Computed values

formula  system  functional  remark  isotropic hyperfine constant a_iso of iridium-193 [MHz]
sapphire (alumina)  iridium incorporated on the aluminum sublattice, charge +2, spin 1, about C1 symmetry, nucleus: Ir with 6 O at 1.87 to 1.98 Å, part of the defect and with the most spin  PBEsol on HSE06 geometries  transition-metal guests' couplings missed their lab check; much of the isotropic part may be the PAW potential's error; the PAW potential made test molecules' isotropic parts too large; the orbital term is left out, and may be large; the isotropic part lacks core polarization  -47.5